Computed values

[ωB97M-V with measured sublimation enthalpies and rev-vdW-DF2's formation energy of the solid] reaction Cu(hfac)2(g) + 7/3 Al(C2H5)3(g) → CuAl2(s) + 1/3 Al(C2H5)2(hfac)(g) + CF2CCHCCF(g) + 19/3 C2H4(g) + 10/3 CO(g) + 7 HF(g), hfac: hexafluoroacetylacetonate (remark: this method missed its lab check): ΔH_rxn(298 K) = 7.72 eV
[r2SCAN+rVV10//rev-vdW-DF2] the reaction N2H4* → 2 NH2* on Mo(321) precovered with 6.3 I per nm², 1.11 nm² cell (remark: the same calculation in rev-vdW-DF2 missed its lab check on clean surfaces' barriers; the barrier may be too high, as the path starts above the reactants' lowest state; any barrier to entering the layer is left out): apparent activation energy relative to the gas-phase reactant = -0.74 eV
[r2SCAN on HSE06 geometries] monoclinic ZrO2 (space group P21/c), Cl on O's site next to Nb on Zr's site, charge -1, spin 1/2, on the O site with 3 Zr at a mean 2.09 Å, about C1 symmetry, nucleus: Nb with 6 O at 2.12 to 2.34 Å and 1 Cl at 2.39 Å, part of the defect and with the most spin (remark: transition-metal guests' couplings missed their lab check; much of the isotropic part may be the PAW potential's error; the PAW potential put a test molecule's isotropic part far off; the orbital term is left out, and may be large; in a test radical the isotropic part was over 25% off the all-electron value): isotropic HFCC of niobium-93 = -307 MHz
[DFT-r2SCAN] ordered Hf₀.₅Zr₀.₅O₂ (space group Pc), Ga–vacancy defect pair (Ga(Hf)–V(O)), O site, 2 Hf + 1 Zr neighbours at a mean 2.11 Å, net moment 0 μB at charge +1 and 1 μB at charge 0, metastable form at charge +1 (remark: one charge is never the lowest (negative U); the host also self-traps holes; such barriers missed their lab check, and real ones can be far lower): ΔEb for hole capture, q = 0 (classical, from potential energy curves along the configuration coordinate) = 0.72 eV, hole capture barrier from Marcus theory (initial charge state 0) = 0.83 eV